Calculated properties

Cs2PtC2 (P-3m1), (11-20) surface, thickness t = 8.6 Å | PBE0@PBE | electron affinity: 1.14 eV
SiO2 (I-4), (110) surface, thickness t = 18.8 Å | HSE06@PBE | electron affinity: 3.82 eV [experiment: SiO2 (phase not stated): electron affinity 0.9 eV]
Al3N2P (Imm2), (100) surface, thickness t = 5.0 Å | PBE | electron affinity: 4.09 eV
wurtzite SiC, (10-10) surface, slab thickness 5.4 Å, H-passivated | r2SCAN | electron affinity: 1.40 eV
SnGe2SSe2 (P3m1), (11-20) surface, thickness t = 5.9 Å | HSE03 | electron affinity: 4.00 eV
BiInS3 (P21/m), (010) surface, thickness t = 3.9 Å | HSE06@PBE | electron affinity: 3.47 eV
ordered Ga0.6Al0.4P0.8As0.2 (R3m), (11-20) surface, thickness t = 7.9 Å | BLYP | electron affinity: 3.62 eV
MgZnO2 (P4/mmm), (110) surface, 6.3 Å film | PBEsol | electron affinity: 2.99 eV